Compound & Symmetry & Functional & Result \\
\hline
Mg$_2$PdO$_4$ & Imma & r2SCAN & n-type DOS effective mass 2.1 m_e; effective density of states in the conduction band at 300 K 7.6e+19 cm⁻³; ΔE to next CB 0.00 eV; hole effective mass m$_h$* 1.9 m_e; valence-band density-of-states effective mass 2.4 m_e; effective density of states in the valence band at 300 K 9.6e+19 cm⁻³ \\
RaMnS2 & Cmcm & r2SCAN+rVV10 & n-type DOS effective mass 0.78 m_e; effective density of states in the conduction band at 300 K 1.7e+19 cm⁻³; splitting between the lowest CB and the next like-spin CB 0.26 eV; hole effective mass m$_h$* 2.6 m_e; valence-band density-of-states effective mass 5.2 m_e; effective density of states in the valence band at 300 K 3e+20 cm⁻³ \\